Simulation summary

[r2SCAN] cubic FeMn7 (space group Fm-3m, No. 225): volume per atom = 13.5 Å³ per atom
[HSEsol] triclinic Cd8Mg3Te12Zn (space group P1, No. 1): volume per atom = 33.2 Å³ per atom